DFT results

compound	space group	observed	method	theoretical Eg [eV]
tetragonal ZnCuTl2F6	I4/mmm	-	HSE06 hybrid DFT	3.63
orthorhombic ordered Hf0.5Ti0.5O2	P21212	Hf0.5Ti0.5O2 (orthorhombic, Pbcn): optical gap 3.42 eV (film, annealed, indirect allowed transition, XPS Hf:Ti 0.38:0.62, optical absorption)	GW (G0W0@r2SCAN)	4.53
triclinic OsCuLaSrO6	P1	-	HSE06 hybrid DFT	2.33
hexagonal PtNiCo4	P6/mmm	-	r2SCAN meta-GGA	0.00
monoclinic Na2Co(H2P2O7)2·4H2O	P21/m	-	HSE06 hybrid DFT	5.15
orthorhombic CrVB4	Immm	-	r2SCAN meta-GGA	0.00
monoclinic BiSrF7	P21/m	-	HSE06 hybrid DFT	4.25
ScNbNi4Al2	P4/mmm	-	r2SCAN meta-GGA	0.00